Simulation summary

compound & system & theory & remark & result \\
\hline
cluster of 4 magnesium atoms on a silanized, (101)-oriented α-cristobalite SiO$_{2}$ substrate with 2.4 trimethylsilyloxy and 2.4 OH groups per square nanometre & most stable structure located, not reacted with the substrate & rev-vdW-DF2 & the same calculation in r2SCAN+rVV10 missed its lab check; an atom lies within the surface; includes the cost of raising sunken adatoms to the surface & energy released per atom when isolated adatoms aggregate into the cluster (positive if exothermic) 0.19 eV \\
pristine Ru(0001) & gain peak (mostly the rock of CH3 bonded to N; the 3rd highest in wavenumber of 3 such) in the infrared difference spectrum (after less before, reacting groups only, field normal to the surface, 20 cm-1 line width) of the step Hf(NMe2)4 → Hf(NMe2)3* + NMe2*, computational cell 1.0 nm² in area & r2SCAN+rVV10 & not checked against measurements; the product may have lower forms & gain in integrated IR intensity per cell, taken as that of one line of matching height 1.8 km/mol \\
clean (110) surface of InAs & reaction H2O → OH* + H* (dissociative adsorption), slab model with a 1.57 nm² lateral cell & ωB97M-V//r2SCAN+rVV10 & r2SCAN+rVV10 missed its lab check on barriers & E$_{a}$ from the adsorbed state 1.74 eV; E$_{TS}$ relative to separated reactants 0.90 eV; ΔE‡_rev 0.66 eV \\
m-hafnium oxide & Y$_{\mathrm{Hf}}$–Mg$_{\mathrm{Hf}}$ center, ground-state configuration in each charge state & HSE06 hybrid DFT & the pair may not be bound; not checked against measurements & Ω$_{rel}$ for q = -3 with E$_{F}$ at the valence-band maximum 9.6 Å3; V$_{rel}$ (q = -3, E$_{F}$ = CBM) 9.4 Å3; dΔE_f/dε for (001) in-plane biaxial strain (positive in tension), q = -3, ε$_{F}$ = 0 at the VBM -238 meV/%; dE^f/dε under [100] uniaxial tension, charge state -3, E$_{F}$ = E$_{V}$ -172 meV/% \\